Computed values

In₂AuCoLi₄ (R3m, #160) by MACE-MPA-0 (machine-learned potential) => softest optical mode frequency at q = 0 (negative if unstable) 57.52 cm-1
SnGeSe2 (Pmc21) by rVV10 => softest optical mode frequency at q = 0 (negative if unstable) 25.30 cm-1
Al₃Cu₂Pt (P4/mmm, #123) by EAM (force field) => softest optical mode frequency at q = 0 (negative if unstable) 82.01 cm-1
LiCuBr2 (P4/mmm) by SevenNet-l3i5 (machine-learned potential) => softest optical mode frequency at q = 0 (negative if unstable) -47.85 cm-1